DFT results

* LiNbTe2 (P63/mmc): r²SCAN compression modulus 53 GPa
* LiY3MgAs4 (R3m), temperature: 300, mass of: Y, mass: 150.4: Boltzmann equation in r2SCAN+rVV10, with Y's mass set to 150.4 average lattice thermal conductivity at 300 K (BTE, r2SCAN) with the atomic mass of one element changed 7.44 W/(m·K), maximum directional κ_L at 300 K from the r2SCAN phonon Boltzmann transport equation with one element's mass modified 8.19 W/(m·K), lattice thermal conductivity along the least conductive direction at 300 K (BTE, r2SCAN, one element's atomic mass modified) 5.93 W/(m·K), ratio of κ_ph along the most conductive direction to that along the least conductive at 300 K with one element assigned a different mass (Boltzmann transport, r²SCAN meta-GGA) 1.38, isotopically pure average lattice thermal conductivity at 300 K (r2SCAN, BTE, one element's mass changed) 7.45 W/(m·K), mean phonon Γ/ω at 300 K (r2SCAN BTE, atomic mass of one species altered) 0.72 %
* NaNbTe2(10-10) (P6_3/mmc): r2SCAN+rVV10 ionization energy 4.42 eV
* Cu5ZnO8 (I-4m2): r2SCAN+U compression modulus 183 GPa
* LiNb2O4 (Pnnm): Meep, on r2SCAN WGP extinction ratio at 365 nm 15.5 dB, wire-grid transmission for the passed polarisation at 365 nm 74 %
* 4H-SiC: Boltzmann equation in r2SCAN r2SCAN coherence fraction κ_C/(κ_P + κ_C) at 300 K 0.00 %, ratio of maximum to minimum directional lattice thermal conductivity at 300 K from the Boltzmann transport equation with the r2SCAN functional 1.26, smallest principal value of the lattice thermal conductivity tensor at 300 K from the Boltzmann transport equation with r²SCAN 341.58 W/(m·K), mean relative phonon linewidth at 300 K (r2SCAN) 0.1 %, average lattice thermal conductivity at 300 K from the Boltzmann transport equation with r2SCAN 400.20 W/(m·K) [measured: thermal conductivity = 4.9 W/(cm K) (4H, 300 K)]
* TiNi8Ga3 (Pmma): r²SCAN total magnetic moment per atom 0.00 μB/atom
* Bi10SiF6 (P-1): r²SCAN volume per atom 25.7 Å^3/atom
* HfZrAl6 (I4mm), spin-orbit: if heavy: the bands' velocities (r2SCAN, with PBEsol's spin-orbit correction) unscreened free-carrier plasma energy (r2SCAN meta-GGA, any SOC correction included) 4.53 eV
* zinc blende AlN, temperature: 300: HSE06 largest principal value of the lattice thermal conductivity tensor at 300 K (HSE06, phonon BTE) 313.60 W/(m·K), average isotopically pure lattice thermal conductivity at 300 K (BTE, HSE06) 313.93 W/(m·K), relative weight of the four-phonon channel in the scattering of phonons that carry heat, from HSE06-based Boltzmann transport at 300 K 2.0 %, phonon mean free path at which the normalized cumulative κ_L reaches 0.5 (BTE with HSE06, T = 300 K) 168.2 nm, κ_L along a at 300 K (HSE06, BTE) 313.60 W/(m·K), b-axis lattice thermal conductivity at 300 K (HSE06, phonon BTE) 313.60 W/(m·K) [measured: AlN (phase not stated): thermal conductivity = 180 W/(m K) (ceramic, sintered with 8% Y2O3, yttrium aluminate second phase)]
* Pr2O2Te (I4/mmm), temperature: 300: r2SCAN+rVV10 maximum directional lattice thermal conductivity at 300 K from the Boltzmann transport equation with r2SCAN 11.39 W/(m·K), κ_L (avg., isotopically pure, 300 K, r2SCAN-BTE) 9.22 W/(m·K), four-phonon contribution to the total scattering rate of heat-carrying phonons at 300 K (BTE, r2SCAN) 13.0 %, phonon MFP at 50% of cumulative κ_L at 300 K from the Boltzmann transport equation with r2SCAN 22.9 nm, lattice contribution to the thermal conductivity along a at 300 K (Boltzmann transport, r2SCAN functional) 11.39 W/(m·K), lattice contribution to the thermal conductivity along b at 300 K (Boltzmann transport, r2SCAN meta-GGA) 11.39 W/(m·K)
* LiTiOF3 (Pc): r2SCANh formation energy per atom -3.50 eV atom⁻¹